Compound & Space group & Method & Result \\
\hline
SiCl$_{4}$ & I4$_{1}$/amd & LDA & attenuation length at a wavelength of 30.4 nm from time-dependent DFT 373.2 nm; attenuation length at a wavelength of 58.4 nm from time-dependent DFT 12.0 nm; reflectance at a wavelength of 30.4 nm from time-dependent density functional theory 0.26 %; reflectance at a wavelength of 58.4 nm from time-dependent density functional theory 8.1 %; absorption length ratio L$_{abs}$(30.4 nm)/L$_{abs}$(58.4 nm) 31.1 \\
OsB & I4$_{1}$md & LDA & attenuation length at a wavelength of 30.4 nm from time-dependent DFT 22.3 nm; attenuation length at a wavelength of 58.4 nm from time-dependent DFT 4.4 nm; reflectance at a wavelength of 30.4 nm from time-dependent density functional theory 1.69 %; reflectance at a wavelength of 58.4 nm from time-dependent density functional theory 41.7 % \\
AlSi$_{6}$P & R3m & LDA & attenuation length at a wavelength of 30.4 nm from time-dependent DFT 244.6 nm; attenuation length at a wavelength of 58.4 nm from time-dependent DFT 90.1 nm; reflectance at a wavelength of 30.4 nm from time-dependent density functional theory 0.16 %; reflectance at a wavelength of 58.4 nm from time-dependent density functional theory 4.9 %; absorption length ratio L$_{abs}$(30.4 nm)/L$_{abs}$(58.4 nm) 2.7 \\
cubic perovskite RbMgCl$_{3}$ & - & r²SCAN & attenuation length at a wavelength of 30.4 nm from time-dependent DFT 99.5 nm; attenuation length at a wavelength of 58.4 nm from time-dependent DFT 9.0 nm; reflectance at a wavelength of 30.4 nm from time-dependent density functional theory 0.46 %; reflectance at a wavelength of 58.4 nm from time-dependent density functional theory 10.1 %; absorption length ratio L$_{abs}$(30.4 nm)/L$_{abs}$(58.4 nm) 11.1 \\
IrPt$_{3}$B$_{2}$ & Pm & LDA & attenuation length at a wavelength of 30.4 nm from time-dependent DFT 10.7 nm; attenuation length at a wavelength of 58.4 nm from time-dependent DFT 5.2 nm; reflectance at a wavelength of 30.4 nm from time-dependent density functional theory 2.95 %; reflectance at a wavelength of 58.4 nm from time-dependent density functional theory 22.0 % \\
MoRe$_{2}$B$_{4}$C & P3m1 & LDA & attenuation length at a wavelength of 30.4 nm from time-dependent DFT 19.9 nm; attenuation length at a wavelength of 58.4 nm from time-dependent DFT 5.3 nm; reflectance at a wavelength of 30.4 nm from time-dependent density functional theory 0.89 %; reflectance at a wavelength of 58.4 nm from time-dependent density functional theory 44.1 % \\
Ru2HfGa & Fm-3m & LDA & attenuation length at a wavelength of 30.4 nm from time-dependent DFT 13.1 nm; attenuation length at a wavelength of 58.4 nm from time-dependent DFT 8.3 nm; reflectance at a wavelength of 30.4 nm from time-dependent density functional theory 1.26 %; reflectance at a wavelength of 58.4 nm from time-dependent density functional theory 19.9 % \\
PbFCl-type BaHCl & - & LDA & attenuation length at a wavelength of 30.4 nm from time-dependent DFT 88.1 nm; attenuation length at a wavelength of 58.4 nm from time-dependent DFT 6.7 nm; reflectance at a wavelength of 30.4 nm from time-dependent density functional theory 0.56 %; reflectance at a wavelength of 58.4 nm from time-dependent density functional theory 15.1 %; absorption length ratio L$_{abs}$(30.4 nm)/L$_{abs}$(58.4 nm) 13.1 \\
AlSiCN & R3m & LDA & attenuation length at a wavelength of 30.4 nm from time-dependent DFT 43.1 nm; attenuation length at a wavelength of 58.4 nm from time-dependent DFT 12.4 nm; reflectance at a wavelength of 30.4 nm from time-dependent density functional theory 0.71 %; reflectance at a wavelength of 58.4 nm from time-dependent density functional theory 27.7 % \\
WRu$_{2}$B$_{5}$ & P$\bar{6}$m2 & LDA & attenuation length at a wavelength of 30.4 nm from time-dependent DFT 23.3 nm; attenuation length at a wavelength of 58.4 nm from time-dependent DFT 5.4 nm; reflectance at a wavelength of 30.4 nm from time-dependent density functional theory 0.94 %; reflectance at a wavelength of 58.4 nm from time-dependent density functional theory 41.9 % \\
RaBe$_{2}$S$_{3}$ & Cmcm & LDA & attenuation length at a wavelength of 30.4 nm from time-dependent DFT 181.0 nm; attenuation length at a wavelength of 58.4 nm from time-dependent DFT 10.1 nm; reflectance at a wavelength of 30.4 nm from time-dependent density functional theory 0.29 %; reflectance at a wavelength of 58.4 nm from time-dependent density functional theory 18.3 %; absorption length ratio L$_{abs}$(30.4 nm)/L$_{abs}$(58.4 nm) 18.0 \\
Re$_{3}$BeAlSi$_{4}$ & C2 & LDA & attenuation length at a wavelength of 30.4 nm from time-dependent DFT 77.9 nm; attenuation length at a wavelength of 58.4 nm from time-dependent DFT 10.8 nm; reflectance at a wavelength of 30.4 nm from time-dependent density functional theory 0.33 %; reflectance at a wavelength of 58.4 nm from time-dependent density functional theory 41.4 % \\